Simulation summary

DD-PBE0 on HSE06 geometries run on beta-carborundum, boron–boron defect pair (B_C–B_Si), 3C polytype, charge -1, spin 1/2, about C3v symmetry, nucleus: Si with 4 C at 1.88 to 1.89 Å, 4.79 Å from the atom with the most spin, mean of 3 alike (remark: the isotropic part lacks core polarization) finished: A_iso(²⁹Si) = -1.26 MHz, anisotropic ²⁹Si hyperfine constant b (A∥ = a + 2b) = -0.58 MHz